Computed values

Compound & Symmetry & Case & Theory & Result \\
\hline
Co$_4$GeSi$_3$ & No. 146 & +1.5% strain along the [0001] axis, no transverse cell relaxation & PBEsol & mean distance to the nearest neighbour 2.324 Å; shortest distance from Ge to its first shell of neighbours 2.374 Å; longest distance from Ge to its first shell of neighbours 2.771 Å \\
Bi2S3 & - & sheet, +3% uniaxial strain along a shortest lattice vector & PBE & mean distance to the nearest neighbour 2.790 Å; height between the outermost atoms 6.556 Å; shortest distance from Bi to its first shell of neighbours 2.736 Å; longest distance from Bi to its first shell of neighbours 3.018 Å; transverse strain in the plane -0.805 % \\
Mo$_2$AsP & No. 187 & with the lattice vectors of Ta$_2$AsP & PBEsol & mean distance to the nearest neighbour 2.534 Å; mean distance from the Mo site to its 6 nearest neighbours 2.563 Å \\
Hf$_2$N$_2$O & No. 8 & +4.5% shear, axes [010] and [100] & PBEsol & mean distance to the nearest neighbour 2.092 Å; shortest distance from Hf to its first shell of neighbours 2.030 Å; longest distance from Hf to its first shell of neighbours 2.670 Å \\